Computed values

## CsCl-type HfRu, +1.5% strain applied along the [111] axis
DFT (r2SCAN) results
density of states N(E) averaged over approximately E_F ± 0.2 eV: 0.182 states/eV per atom
mean Fermi velocity ⟨v_F⟩: 7.680 10⁵ m/s
strain energy E_s: 2.524 meV per atom
axial stress under uniaxial loading (tensile positive): 3.298 GPa

## Ta3Co5 (Cmmm), -3.6% uniaxial strain along [010], other dimensions held
DFT-PBEsol results
density of states N(E) averaged over approximately E_F ± 0.2 eV: 0.907 states/eV per atom
strain energy E_s: 19.83 meV per atom
axial stress under uniaxial loading (tensile positive): -14.08 GPa

## cubic PtCu (Pm-3m)
DFT (LDA) results
density of states N(E) averaged over approximately E_F ± 0.2 eV: 1.275 states/eV per atom
mean Fermi velocity ⟨v_F⟩: 2.894 10⁵ m/s

## orthorhombic Cu2CdGeSe2Te2 (Fmm2)
SG4 results
density of states N(E) averaged over approximately E_F ± 0.2 eV: 0.069 states/eV per atom

## monoclinic PtTa2S4Se2 (C2/m), pressure: 6 GPa
TM results
density of states N(E) averaged over approximately E_F ± 0.2 eV: 0.153 states/eV per atom

## monoclinic Nb3MoAs6 (Cm), pressure: 3 GPa
DFT-PBEsol results
density of states N(E) averaged over approximately E_F ± 0.2 eV: 0.335 states/eV per atom

## tetragonal USbBi (P4/nmm)
HLE17 results
density of states N(E) averaged over approximately E_F ± 0.2 eV: 1.114 states/eV per atom
spin polarization P close to the Fermi level: 15.16 %
maximum local spin moment: 2.985 μ_B

## tetragonal TaRhCo2 (P4/mmm), -2% equibiaxial strain in (100)
revTPSS results
density of states N(E) averaged over approximately E_F ± 0.2 eV: 0.755 states/eV per atom
mean Fermi velocity ⟨v_F⟩: 3.241 10⁵ m/s

## triclinic Co2NiCu4 (P1), fixed Co2PtCu4 cell
DFT (r2SCAN) results
density of states N(E) averaged over approximately E_F ± 0.2 eV: 0.609 states/eV per atom
spin polarization P close to the Fermi level: -49.26 %
maximum local spin moment: 1.967 μ_B

## hexagonal Nb6CuAsP (P-6), -1.2% equibiaxial strain in (0001)
OFR2 results
density of states N(E) averaged over approximately E_F ± 0.2 eV: 0.868 states/eV per atom

## orthorhombic YbNiIn2 (Cmcm), -2% strain applied along the [010] axis
hybrid DFT (HSE06) results
density of states N(E) averaged over approximately E_F ± 0.2 eV: 0.343 states/eV per atom

## rhombohedral Sn3S2SeTe3 (R3)
rev-vdW-DF2 results
density of states N(E) averaged over approximately E_F ± 0.2 eV: 0.422 states/eV per atom

## tetragonal Ni5Cu2Sn (I4/mmm)
v2-sregTM results
density of states N(E) averaged over approximately E_F ± 0.2 eV: 0.934 states/eV per atom

## cubic V3Co (Pm-3n), -3% strain applied along the [001] axis
TASK results
density of states N(E) averaged over approximately E_F ± 0.2 eV: 0.609 states/eV per atom

## tetragonal Co4Fe3Ni (P-4m2), pressure: 12 GPa
hybrid DFT (HSE06) results
density of states N(E) averaged over approximately E_F ± 0.2 eV: 0.338 states/eV per atom
spin polarization P close to the Fermi level: -39.75 %
maximum local spin moment: 3.067 μ_B

## hexagonal Zr3ReAl3Si2 (P-62m), +3% strain applied along the [0001] axis
M06-SX results
density of states N(E) averaged over approximately E_F ± 0.2 eV: 0.361 states/eV per atom

## tetragonal Ti5Ru4Al (P4/mmm)
hybrid DFT (HSE06) results
density of states N(E) averaged over approximately E_F ± 0.2 eV: 0.393 states/eV per atom
Voigt–Reuss–Hill shear modulus: 104.8 GPa
Young's modulus (Voigt–Reuss–Hill average): 268.3 GPa
single-crystal elastic constant C11: 399.4 GPa
single-crystal elastic constant C12: 111.7 GPa
single-crystal elastic constant C13: 149.0 GPa

## tetragonal NbIrCuAl (P4_2/mmc)
SCAN results
density of states N(E) averaged over approximately E_F ± 0.2 eV: 0.454 states/eV per atom

## tetragonal ordered Hf0.5Ti2.5Sn2 (P4/m), (001) plane strained biaxially by +1.5%, remaining dimensions unchanged
DFT (LDA) results
density of states N(E) averaged over approximately E_F ± 0.2 eV: 1.028 states/eV per atom

## Ta2Co3NiSi4 (C222), on the lattice of Hf2Co3NiSi4
hybrid DFT (HSE06) results
density of states N(E) averaged over approximately E_F ± 0.2 eV: 0.377 states/eV per atom

## tetragonal YGa2 (I4_1/amd)
r²SCAN+SOC results
density of states N(E) averaged over approximately E_F ± 0.2 eV: 0.426 states/eV per atom

## Sc3CuZn2CdSi2 (Amm2)
DFT (r2SCAN) results
density of states N(E) averaged over approximately E_F ± 0.2 eV: 0.270 states/eV per atom

## orthorhombic Nb2TaVGe2 (Immm), fixed Zr2TaVGe2 cell
r²SCAN+SOC results
density of states N(E) averaged over approximately E_F ± 0.2 eV: 0.635 states/eV per atom

## monoclinic YCuGa (C2/m), fixed YAgGa cell
DFT (r2SCAN) results
density of states N(E) averaged over approximately E_F ± 0.2 eV: 0.470 states/eV per atom
Voigt–Reuss–Hill shear modulus: 37.37 GPa
Young's modulus (Voigt–Reuss–Hill average): 90.35 GPa
Poisson's ratio (Voigt–Reuss–Hill average): 0.209
polycrystalline P-wave velocity: 4.166 km/s
isotropic aggregate V_S: 2.527 km/s